Calculated properties

crystal	space group	system	functional	density of states within about 0.2 eV of the Fermi level [states/eV per atom]	spin polarisation near the Fermi level [%]	largest spin moment on one atom [μB]
tetragonal FeRuBi$_{2}$O$_{6}$	P4/mmm	at 20 GPa	DFT (LDA)	0.631	-31.00	2.780